Simulation summary

[rev-vdW-DF2//r2SCAN+rVV10] Si(001)-(2×1):Cl, reaction GeH4(g) + Cl* → GeH3* + HCl(g) (exchange with a surface group; the two bonds swap partners) at a surface Ge atom next to Ge, 2.36 nm² cell (remark: not checked against measurements; includes a rearrangement after desorption): effective energy barrier including the desorption step (largest climb from any state to any later state) = 1.39 eV
[DFT (r2SCAN)] Pca21 La:ZrO2 (6.25% La on the cation sublattice, 1.56% compensating V_O on the O sublattice, dopants filling adjacent (001) cation planes in sequence), stress-free, Zr30La2O63 cell, uniform polarization reversal through the tetragonal structure (remark: the same calculation in r2SCAN+rVV10 missed its lab check; real films switch at far lower fields): intrinsic coercive field from max. dE/dP along the path, forward switching = 10.4 MV/cm, intrinsic switching field from the maximum slope of the energy path, backward = 4.7 MV/cm
[DFT (r2SCAN)] amorphous InGaZnO4 (cooled at 270 K/ps), O atom (bonded to 2 In, 1 Ga and 1 Zn; to 1 In, 1 Ga and 1 Zn without the defect; 3.88 Å from the defect) at an O vacancy (charge +2; the missing O was bonded to 2 In and 2 Zn; nearest metals Zn at 1.6 Å, Zn at 1.9 Å, In at 2.5 Å, In at 2.6 Å and Ga at 3.0 Å) (remark: not checked against measurements; a learned potential made the glass; includes a lasting rearrangement of the glass; without the cell's charged background, about 0.2 eV higher per unit of positive charge; with the core hole its sign may differ): O 1s binding energy shift in the initial-state approximation, relative to the O mean in the pristine film = -0.04 eV, O 1s binding energy shift without final-state effects, relative to the same atom in the absence of the defect = 0.18 eV
[DFT (r2SCAN)] the (102) twin boundary in MnP-type NiSi (remark: not checked against measurements): grain boundary energy (γ_gb) = 0.639 J m⁻², excess volume per unit interface area = 0.07 Å
[rev-vdW-DF2] gaseous Zr(C8H13O3)4 (C8H13O3 has SMILES CC([O-])=CC(=O)OC(C)(C)C), from the crystal with space group I41/a, 2 formula units per primitive cell: total dipole moment = 0.00 D, lowest harmonic frequency = 5 1/cm, average Zr-O bond distance = 2.201 Å
[HSE06 on r2SCAN geometries] In-Ga-Zn oxide (amorphous, 5:1:6 metal atomic ratio), Zn atom (bonded to 4 O at 1.93 to 2.04 Å), defect-free, quenched sample 4 (remark: such values missed their lab check; a learned potential made the glass): ⁶⁷Zn quadrupolar coupling constant C_Q = -20.9 MHz
[optB88-vdW//rev-vdW-DF2] Ru(PhEt) adsorbed on Ru(10-11), PhEt: ethylbenzene (remark: the same calculation in rev-vdW-DF2 missed its lab check): ΔE_f (vs. Ru(s), CH4(g), H2(g)) = 5.83 eV
[HSE06 + transition-state theory with a kT/h prefactor] N DB with two Si back bonds near the Si3N4/Al0.25Ga0.75N interfaces on the polar faces, 3.3 Å into the amorphous Si3N4 from interface 1, the metal face, (0001), of Al0.25Ga0.75N against Si3N4, total charge 0, reaction: N-H + H′2 → N-H′ + HH′ (remark: one path at one site in one model; not checked against measurements): log₁₀ of the forward reaction rate (s⁻¹) including zero-point energy at 125 °C = -10.0, log₁₀ of the forward reaction rate (s⁻¹) including zero-point energy at 400 °C = -0.4, log10 of the ZPE-corrected reverse rate constant in s⁻¹ at 125 °C = -10.1, log10 of the ZPE-corrected reverse rate constant in s⁻¹ at 400 °C = -0.4
[r2SCAN+rVV10] free-standing (101) slab of monoclinic (P21/c) Hf0.5Zr0.5O2 with 12 cation layers, Hf and Zr in alternate planes, bare (remark: the same calculation in HSE06 missed its lab check; the k-mesh can miss a band edge): ionization energy (IE) from the bulk VBM to the mean vacuum level of the two faces = 6.20 eV
[rev-vdW-DF2] B migration toward the Co/Si-terminated (100) face of CoSi from just beneath it, 1.3 B atoms/nm², from its most stable site up to 2.15 Å deep to that on the surface (remark: not checked against measurements; a host atom moved far off its site; metastable, as a structure with a displaced host atom lies lower): overall classical barrier height (ZPE excluded) = 0.25 eV, ZPE correction to the activation energy = 0 eV, frequency factor at 300 °C = 5.5e+12 s⁻¹
[LAK on r2SCAN geometries] Lu-doped ZnO (P63mc, 6.25% of Zn sites substituted, 2.6×10²¹ cm⁻³), periodic array of neutral dopants, at the undoped r2SCAN lattice, no spin-orbit coupling (remark: not checked against measurements): number of conduction electrons per impurity atom = 1
[PBEsol (partly with r2SCAN force constants) + T-matrix and Boltzmann transport] α-Al2O3 [R-3c], C on O's site, charge -2, no free-carrier scattering, 1e20 defects/cm³, averaged over directions (remark: the same calculation in r2SCAN missed its lab check on dopants that give free carriers; the defect's scattering is probably a little low; the change in the bonds probably reaches beyond the atoms calculated): phonon thermal conductivity degradation (T = 300 K) = 14 %, added lattice thermal resistivity Δ(1/κ_L) at room temperature = 4.3 m K/kW
[HSE06-D3//r2SCAN+rVV10] SiH4 on hydroxylated rutile SnO2(110) (4.7 terminal OH, 4.7 bridging OH per nm²), coverage 0.78 per nm², intact (remark: not checked against measurements; depends on the slab's thickness): adsorption energy (negative if bound) = -0.31 eV
[r2SCAN+rVV10] unsupported (100) thin film of I41/amd anatase TiO2 with a thickness of 8 metal-atom layers, 2×1 cell, with 2 NH3 taken up on each face per 72 Å² cell: integral adsorption energy per NH3, starting from the uncovered film (negative for exothermic uptake) = -0.910 eV
[r2SCAN + T-matrix and Boltzmann transport] 3C-CSi, substitutional Hf on the C site, neutral, Hf relaxed off the site, like an interstitial beside a vacancy, 1e20 defects/cm³ (remark: this method missed its lab check): mode-averaged phonon-defect scattering rate at ν = 2 THz = 8.0 ns⁻¹, mode-averaged phonon-defect scattering rate at ν = 3 THz = 970 ns⁻¹, mode-averaged phonon-defect scattering rate at ν = 4 THz = 120 ns⁻¹, mode-averaged phonon-defect scattering rate at ν = 6 THz = 110 ns⁻¹, mode-averaged phonon-defect scattering rate at ν = 8 THz = 250 ns⁻¹, mode-averaged phonon-defect scattering rate at ν = 12 THz = 190 ns⁻¹
[DLPNO-CCSD(T)/CBS//B3LYP-D4 plus ωB97M-V/SMD solvation with no outer waters and a literature proton hydration energy] the aqueous equilibrium [Ag(NH3)(H2O)3]⁺ ⇌ [Ag(NH3)(OH)] + 2 H2O + H⁺ (remark: the same calculation in ωB97M-V/SMD missed its lab check; the method's mean absolute error on like measurements is 4.4 log units): acidity constant pK_a at 25 °C = 7.0
[DFT-PBEsol] AlN(10-10) with NH2 and H coadsorbed one per site on all first-layer Al and N atoms respectively, band of the N-H stretch of hydrogen-bonded NH bonded to three Al (one mode per cell) at the reacting site after the step N-H* + MoO2Cl2 → N-MoO2Cl* + HCl, 0.9 nm² cell (remark: the product may have lower forms): harmonic wavenumber = 2995 1/cm
[HSE06 ΔSCF on r2SCAN+rVV10 geometries] clean (-111) face of HfO2 in the monoclinic phase, C atom (bonded to 3 F and C; one of 2 alike) of intact adsorbed hexafluoroacetylacetone (enol), coverage 0.76 per nm² (remark: its lab check passed, but had no case like this; at best metastable, as a reacted form is lower): BE(C 1s) relative to E_vac of the surface prior to adsorption (single-line experimental calibration) = 297.88 eV
[PBEsol ΔSCF on r2SCAN+rVV10 geometries] bare CoSi2(111), ending in a Si-Co-Si trilayer, C atom (bonded to 3 H and Si; one of 3 alike) of intact adsorbed SiMe3(OH), coverage 0.91 per nm² (remark: not checked against measurements; the hole is probably overscreened in this small cell): core-level C 1s binding-energy shift (relative to C bonded to 3 H and Si in gaseous SiMe3(OH), after adding the adsorbate-free surface's work function) = -0.11 eV
[r2SCAN + a Boltzmann size-effect model] Cu [Fm-3m], (001) top surface, current along [110], single crystal with fully diffuse surfaces: resistivity at 295 K for a film thickness of 5 nm = 5.06 μΩ-cm, resistivity at 295 K for a film thickness of 10 nm = 3.75 μΩ-cm, resistivity at 295 K for a film thickness of 20 nm = 2.88 μΩ-cm
[DD-RSH-CAM] hexagonal InN, Ru interstitial (remark: a lower state may be missing; a further charge may be stable; a charge may not be stable; this method missed its lab check): max. stable charge state q = 4 e
[r2SCAN+rVV10] H-covered Ge(110) surface, apart from the reacting sites, reaction H2O(g) → OH* + H* (dissociative adsorption) at two bonded surface atoms (bare Ge and bare Ge), 1.36 nm² cell: O-Ge internuclear distance across the new bond in the optimized product structure = 1.80 Å, H-Ge internuclear distance across the new bond in the optimized product structure = 1.54 Å
[binary-encounter-Bethe (BEB) theory on Hartree-Fock orbitals with an ωB97M-V threshold] gaseous ZrCl2Br, name: bromodichlorozirconium (remark: not checked against measurements; Hartree-Fock's electronic state may differ from DFT's): peak total electron-impact ionisation cross-section = 13.9 Å², position of the maximum in the electron ionisation cross-section = 68 eV
[r2SCAN+rVV10] coherent epitaxial Nb film on Mg(0001) (remark: this method missed its lab check on wetting): energy per atom to add ML 1, referenced to strain-free bulk metal (negative if wetting) = 1.80 eV, formation energy per atom of monolayer 2 relative to the unstrained bulk metal = -0.20 eV, formation energy per atom of monolayer 3 relative to the unstrained bulk metal = 0.20 eV, Δγ for the first monolayer, bulk-metal reference = 3.30 J m⁻², mean adatom binding energy in the first ML, gas-phase atom reference (positive = bound) = 4.96 eV, subsurface burial energy of the first monolayer, per atom (negative if burial is favored) = -0.72 eV
[r2SCAN-D4//PBE0-D3(BJ)] gas-phase reaction GeBr4 + H2S → GeBr3(SH) + HBr (remark: not checked against measurements; the barrier from the reactants' complex may be much higher): enthalpy of activation at 298 K (one step, relative to separated reactants) = 108.0 kJ mol⁻¹
[DFT (r2SCAN)] amorphous In-Zn mixed oxide with a molar In-to-Zn ratio of 5:1, In atom (bonded to 6 O; 3.93 Å from the defect) at an O vacancy holding one H (charge +1; as H on metal; the missing O was bonded to 3 In; nearest metals In at 2.1 Å, In at 2.3 Å, In at 2.5 Å, In at 3.1 Å and In at 3.2 Å) (remark: not checked against measurements; a learned potential made the glass; without the cell's charged background, about 0.2 eV higher per unit of positive charge; with the core hole its sign may differ): In 1s binding energy shift in the initial-state approximation, relative to the In mean in the pristine film = -0.34 eV, In 1s binding energy shift without final-state effects, relative to the same atom in the absence of the defect = 0.02 eV
[DFT-PBEsol] bcc Fe, Co on a lattice site (remark: the same calculation in RPBE missed its lab check): relaxation volume = 0.8 Å^3, slope of the defect formation energy versus biaxial strain in the (110) plane (tensile positive) = -14 meV/%, dE_f/dε (uniaxial stress ∥ [100], tensile ε > 0) = -4 meV/%
[r2SCAN on r2SCAN+rVV10 geometries] amorphous-phase Si4O5N2, one CO2 molecule (remark: not checked against measurements; a learned potential made the glass; for the intact gas, which may also react with the glass): activation energy for permeation, from the gas phase to the top of the easiest path through the glass (median of 5 cells) = 1.81 eV, overall diffusion barrier along the optimal minimum-energy path (MEP) through the glass, referenced to the lowest-energy site (5-cell median) = 1.99 eV
[hybrid DFT (HSE06)] cubic AlAs, N interstitial (remark: a lower state may be missing; this method missed its lab check): max. stable charge state q = 1 e, lowest stable charge state = -3 e
[ωB97M-V//ωB97X-D3(BJ)] gas-phase reaction CHFBr2⁻ (weakly bound complex) → CHFBr + Br⁻ (remark: not checked against measurements): 0 K dissociation energy = 0.51 eV
[PBE0-D3(BJ)/SMD//B3LYP-D4 with 12 explicit outer waters] aqueous half-reaction [Cu(C2F3O2)(H2O)5]⁺ + e⁻ ⇌ [Cu(C2F3O2)(H2O)3] + 2 H2O, ligand, in any protonation state: trifluoroacetate (remark: the method's mean absolute error on like measurements is 0.19 V): standard electrode potential vs SHE = 0.25 V
[scalar-relativistic PBE0] isolated neutral Nb–Tc atom pair, lowest electronic state found, spin-unrestricted (remark: unlike r2SCAN's): twice the total spin projection (2S_z) at 0.5 Å = 0.00, twice the total spin projection (2S_z) at 0.7 Å = 0.00